Calculations on ordered In$_{0.5}$Al$_{0.5}$Sb in R3m (at the lattice parameters of GaAlSb$_2$) with DFT (PBEsol) yield a mean nearest-neighbour (NN) spacing of 2.624 angstrom and a mean distance d$_{avg}$ of the 4 nearest atoms from the In site of 2.710 angstrom.
With DFT (PBEsol), we obtain for MgSc in Pm$\bar{3}$m (at the lattice parameters of MgLa) a mean nearest-neighbour (NN) spacing of 3.383 angstrom and a mean distance d$_{avg}$ of the 8 nearest atoms from the Sc site of 3.383 angstrom.
Calculations on zincite (ZnO) (uniaxial [0001] strain of +2%, laterally clamped) with DFT (PBEsol) yield a mean nearest-neighbour (NN) spacing of 1.986 angstrom, a d$_{min}$(Zn–first shell) of 1.986 angstrom and a largest Zn–ligand distance in the first coordination shell of 1.994 angstrom.
With DFT (PBEsol), we obtain for AlAg in P4/nmm (at the lattice parameters of TiAg) a mean nearest-neighbour (NN) spacing of 2.804 angstrom and a mean distance d$_{avg}$ of the 12 nearest atoms from the Al site of 2.845 angstrom.